Simulation summary

When Ti5AgAl4 in P4/mmm is calculated with DFT (r2SCAN), the room-temperature resistivity is 24.5 micro-ohm cm.

When KAg2AlF6 in Fm-3m is calculated with DFT-PBEsol, the formation energy from the elements is -2.21 eV/atom.

We ran DFT (r2SCAN) on NaAg2BiBrCl5 in P1 and found that its average ε_∞ is 3.758 and its directionally averaged long-wavelength refractive index is 1.939.

We ran hybrid DFT (HSE06) on Al2BiSbTe4 in P2/m (at the lattice parameters of Al2BiAsTe4) and found that its calculated bandgap energy is 0.00 eV.